DFT results

Compound & Symmetry & Case & Method & Typical distance from Co to the nearest Co [Å] & Typical distance from Co to the nearest Ni [Å] & Typical distance from Co to the nearest Si [Å] & Typical distance from Ni to the nearest Ni [Å] & Typical distance from Ni to the nearest Si [Å] & Typical distance from Si to the nearest Si [Å] \\
\hline
CoSi$_2$ & Fm$\bar{3}$m & randomly placed Ni atoms on Co sites, 75% of Co sites, equivalent to 25.1 per 100 total lattice sites & PBEsol & 3.79 & 3.77 & 2.29 & 3.77 & 2.31 & 2.66 \\